First-principles data

Compound & Symmetry & Case & Theory & Remark & Result \\
\hline
amorphous In-Zn oxide (In:Zn = 1:2) & - & H atom (neighbours Zn at 1.78 Å (which has 3 O), In at 1.86 Å (3 O); nearest O at 2.53 and 2.60 Å) at an O vacancy with two H 4.1 and 4.2 Å away (charge 0; as two H on metals; the missing O was bonded to 4 In; the metals nearest to the vacant site are In at 2.3 Å, In at 2.6 Å, In at 2.6 Å, In at 2.8 Å and Zn at 3.0 Å) & HSE06 on r2SCAN geometries & such values missed their lab check, which had only other elements; a learned potential made the glass & quadrupole coupling C_Q of ²H 0.045 MHz; field-gradient asymmetry η 0.79 \\
α-cristobalite SiO2(101) with 4.9 single silanols per nm² & - & band of the rock of CH3 bonded to C (mixed with the C-C stretch of CH2 bonded to C and Si; wag of CH2 bonded to C and Si; one mode per cell) at the reacting site after the step O-H* + Si(nPr)Cl3 → O-Si(nPr)Cl2* + HCl, 1.6 nm² cell & rev-vdW-DF2 & not checked against measurements; the product may have lower forms & infrared intensity (per cell, field normal to the surface) 0.1 km/mol \\
non-crystalline Ga-Zn oxide of metal composition Ga:Zn = 5:1 & - & Ga atom (bonded to 5 O; 3.56 Å from the defect) at interstitial H (charge +1; as a hydroxyl; nearest metals Ga at 2.3 Å, Ga at 2.8 Å, Ga at 2.9 Å, Zn at 2.9 Å and Ga at 3.1 Å) & r2SCAN & such values missed their lab check; a learned potential made the glass & quadrupole coupling C_Q of ⁷¹Ga 24.8 MHz; field-gradient asymmetry η 0.16 \\
an O vacancy with added N near the interface of amorphous HfO2 on amorphous InGaZn4O7 & - & 1.0 Å into the amorphous HfO2 from interface 1 & TASK & one site in one model; a metastable level in HSE06; includes a wider rearrangement of the stack; the same calculation in HSE06 missed its lab check & transition level above valence band of amorphous InGaZn4O7 (+5/+4) 1.61 eV \\
the reaction Al(CH3)2F* → Al(CH3)2* + F* on Rh(100) & - & - & rev-vdW-DF2 & this method missed its lab check; only an estimate, as no saddle converged; a reactant or product has no intact minimum & energy of the transition state relative to the gas-phase reactant -0.29 eV \\
the gas-phase silylation MoO2F2 + Si2Cl6 → MoO2(SiCl3)F + SiCl3F & - & - & transition-state theory with Eckart tunneling on PW6B95-D3(BJ)//ωB97X-D3(BJ) & not checked against measurements & log10 of the rate constant in cm³ molecule⁻¹ s⁻¹ (100 °C, high-pressure limit) -39.9; log10 of the rate constant in cm³ molecule⁻¹ s⁻¹ (200 °C, high-pressure limit) -34.7; log10 of the rate constant in cm³ molecule⁻¹ s⁻¹ (300 °C, high-pressure limit) -31.4; log10 of the rate constant in cm³ molecule⁻¹ s⁻¹ (400 °C, high-pressure limit) -29.0 \\
the reaction Ti(N(CH3)2)2Cl2* → Ti(N(CH3)2)Cl2* + N(CH3)2* on Al-terminated Al3Ti(110) precovered with 5.0 C2H5 per nm² & - & 1.4 nm² cell & r2SCAN+rVV10//rev-vdW-DF2 & the same calculation in rev-vdW-DF2 missed its lab check on clean surfaces' barriers; the barrier may be too high, as the path starts above the reactants' lowest state; the saddle has no imaginary mode on a rigid slab; the program warned about an electronic state; the layer rearranges into a higher form than its reference, and a lower one may exist; it binds differently on the clean surface & energy of the transition state less that on the clean surface, both relative to the gas 3.24 eV \\
monoclinic Ga$_2$O$_3$ & - & zinc-tin pair (ZnGa–SnGa), lowest-energy configuration for each charge state & DD-r2SCAN & the pair may not be bound; its two charges lie on unlike sites or axes; not checked against measurements & transition level above valence band (+2/+1) 1.03 eV; pressure coefficient of the transition level's height above the valence band (+2/+1) -14 meV/GPa; pressure coefficient of the transition level's depth below the conduction band (+2/+1) 59 meV/GPa \\
zinc-blende SiGe & F$\bar{4}$3m & rhenium at the silicon position (ReSi), an ordered alloy, charge 0, spin 1/2, about D2d symmetry, nucleus: Ge with 4 Si at 2.40 Å, 6.05 Å from the atom with the most spin, mean of 4 alike & HSE06 & the isotropic part lacks core polarization & isotropic ⁷³Ge hyperfine coupling a 0.74 MHz; axial ⁷³Ge hyperfine coupling b (A∥ = a + 2b) 0.17 MHz \\
CuPd & Pm$\bar{3}$m & cleavage along the (100) plane, cleavage between adjacent Cu and Pd planes spaced 1.49 Å apart & r2SCAN & - & rigid separation energy (at a rigid opening of 0.15 Å) 0.089 J/m²; rigid separation energy (at a rigid opening of 0.3 Å) 0.313 J/m²; rigid separation energy (at a rigid opening of 0.45 Å) 0.607 J/m²; rigid separation energy (at a rigid opening of 0.6 Å) 0.947 J/m²; rigid separation energy (at a rigid opening of 0.65 Å) 1.063 J/m²; rigid separation energy (at a rigid opening of 0.8 Å) 1.410 J/m² \\
near-interface hydrogen interstitial in HfO$_2$/SiO$_2$/strained Si$_{0.5}$Ge$_{0.5}$(001) (lattice-matched in plane to Si) & - & 1.3 Å into the amorphous SiO2 from interface 1, the upper (001) face of Si0.5Ge0.5 against SiO2, bonded to 1 Si at charge +1, bonded to 1 Si at charge -1, Fermi level at the VBM of Si0.5Ge0.5, against H2 molecules & r2SCAN & one site in one model; its rebonding leaves an atom further out short of a bond; not converged with the cell's size; not checked against measurements & formation energy (charge +1) 0.83 eV \\
Li-B co-doped h-BN-like ZnO (8.33% Li, 8.33% B of cation sites), constrained to be planar & - & fully relaxed Zn$_{40}$Li$_4$B$_4$O$_{48}$ supercell, one special quasi-random structure & r2SCAN & not checked against measurements & energy relative to the wurtzite phase 165.0 meV per formula unit \\